Computed values

r²SCAN predicts that ZnAg2Pd2 (space group I4/mmm, no. 139) has an electrons per atom (filled shells, Pd 4d) of 9.6, a band centre from the Fermi level (filled shells, Pd 4d) of -2.65 eV, an electrons per atom (filled shells, Ag 4d) of 9.9, a band centre from the Fermi level (filled shells, Ag 4d) of -4.55 eV, an electrons per atom (filled shells, Zn 3d) of 10 and a band centre from the Fermi level (filled shells, Zn 3d) of -7.20 eV. r²SCAN+rVV10 gives C11H9N3O (space group P-1, no. 2) a field gradient Vzz (O) of -15.5 ×10²¹ V/m², a field gradient's asymmetry (O) of 0.19, a quadrupole coupling size (O) of 9.59 MHz and a highest NQR line (O) of 2.86 MHz. r²SCAN predicts that Pd4BaP2 (space group Cmmm, no. 65) has a unscreened plasma energy of free electrons of 4.01 eV, a least unscreened plasma energy over polarisations of 3.55 eV, a lowest plasmon of 20.40 eV, a sunlight absorbed by an opaque piece of 45 %, a daylight through a 10 nm film of 36 % and a width of hyperbolic range of 0.00 eV. r²SCAN gives Au3Er3Sb4 (space group I-43d, no. 220) a mean Bader charge (Er) of 1.73 e, a mean Bader charge (Au) of -1.21 e and a mean Bader charge (Sb) of -0.40 e.